| Compound | Space group | Functional | Permittivity at 633 nm (ε1) | Permittivity at 633 nm (ε2) |
|---|---|---|---|---|
| Zr5P2Se4 | R-3m | r2SCAN+rVV10 | 2.9 | 19 |
| Ru$_{2}$ZrSc$_{3}$ | #123 | r²SCAN | -0.60 | 19 |
| AlMoIr$_{2}$ | #123 | r²SCAN | 17 | 38 |
| Sn$_{3}$ZnPd$_{4}$Ca$_{2}$ | #115 | r²SCAN | -9.9 | 8.4 |
| ScYAsTe | #160 | r2SCAN+rVV10 | 9.2 | 8.2 |
| Co$_{2}$TiZr | #225 | r²SCAN | 9.3 | 19 |
| Zr$_{5}$P$_{2}$S$_{4}$ | #166 | r2SCAN+rVV10 | -8.3 | 24 |
| CuIr$_{2}$B$_{2}$ | #139 | r²SCAN | 15 | 21 |
| GaRhNb$_{2}$ | #47 | r²SCAN | 0.77 | 26 |
| BaSrGa4 | P6/mmm | r²SCAN | -3.1 | 9.3 |
| PdFrTe | #12 | r2SCAN+rVV10 | 4.4 | 2.3 |
| AuPdSe$_{4}$ | #12 | r²SCAN | -14 | 20 |
| Zn$_{4}$LaCa | #216 | r²SCAN | -10 | 18 |
| GaNb$_{2}$C MAX phase | - | r²SCAN | 8.8 | 17 |
| Sc2Cd2C | R-3m | r²SCAN | -5.7 | 20 |
| AgTe$_{2}$ | #194 | r2SCAN+rVV10 | -4.1 | 16 |
| Rh$_{3}$ErSi$_{2}$ | #74 | r²SCAN | 3.9 | 21 |
| Pt$_{6}$ZrSc$_{5}$ | #71 | r²SCAN | -6.2 | 7.9 |
| Y$_{6}$GeSi$_{2}$S$_{3}$ | #12 | r²SCAN | 4.0 | 9.6 |
| In$_{2}$AgNb | #123 | r²SCAN | 9.3 | 16 |
| Sn$_{3}$AuSr | #65 | r²SCAN | -3.7 | 20 |
| Ni$_{5}$AgTe$_{8}$ | #216 | r²SCAN | -4.9 | 14 |
| InZn$_{3}$ | #63 | r²SCAN | -42 | 40 |
| ZnMg | #221 | r²SCAN | -28 | 7.2 |